1. cubic Nb12AlGe2Te (Fm-3, No. 202): PBEsol net moment 0.00 μB/atom
2. orthorhombic Li2Mg2HgCd5 (Amm2, No. 38): r2SCAN net moment 0.00 μB/atom
3. Li2GeI4 (Pnma): r2SCAN net moment 0.00 μB/atom
4. rhombohedral Ga3O3(AsO4) (R3m, No. 160): HSE06 net moment 0.00 μB/atom
5. Ta2MoB2 (P4/mbm): r2SCAN net moment 0.00 μB/atom
6. monoclinic NaWO3F (P2_1, No. 4): r2SCAN+rVV10 net moment 0.00 μB/atom
7. tetragonal Zr2NbIn (P4/mmm, No. 123): r2SCAN+rVV10 (remark: the magnetic order is undecided) net moment 0.20 μB/atom
8. trigonal Th3ScPb3Bi (P3m1, No. 156): r2SCAN net moment 0.00 μB/atom